formula, theory, result
Rh(111) with adsorbed AlH3(N(CH3)3), rev-vdW-DF2, minimum adsorbate–surface Al–Rh distance 2.37 Å; minimum adsorbate–surface H–Rh distance 1.64 Å; intra-adsorbate Al–N bond length 2.00 Å; intra-adsorbate C–N bond length 1.49 Å; maximum Al-H bond length within the adsorbate 1.94 Å
AlCl adsorbed on Al/Rh-terminated RhAl(110), rev-vdW-DF2, minimum adsorbate–surface Al–Rh distance 2.43 Å; shortest Al_ads–Al_surf distance 2.89 Å; intra-adsorbate Al–Cl bond length 2.10 Å